Computed values

DFT (r2SCAN) predicts that SrLaMg2Rh in P4/mmm has a volume per atom of 30.0 Å³ per atom. DFT (r2SCAN) gives CaCu2Al9 in I4_1/amd, tetragonal a volume per atom of 16.7 Å³ per atom.